| crystal | symmetry | theory | density [g/cc] | energy relative to competing phases [meV atom⁻¹] | energy of cohesion [eV atom⁻¹] | density of states at the Fermi level [per eV per atom] |
|---|---|---|---|---|---|---|
| Mg3Sn | I4/mmm | r²SCAN | 3.55 | 88 | 2.21 | 0.34 |